formula	symmetry	functional	result
WPt$_3$	#194	r²SCAN, Reuss's bound at 300 K	r2SCAN Reuss-averaged bulk modulus at 300 K 289.0 GPa
Dy$_3$YO$_6$	#206	hybrid DFT (HSE06)	formation energy per atom -3.7 eV/atom